HSE06 gives orthorhombic HfFeF6 in Immm a theoretical least direct gap of 4.10 eV and a theoretical band gap with spin-orbit coupling of 4.06 eV. r²SCAN predicts that rhombohedral GaZr2C in R-3m has a reflectance (450 nm) of 48 %, a reflectance (550 nm) of 47 %, a reflectance (633 nm) of 50 % and a reflectance (650 nm) of 50 %.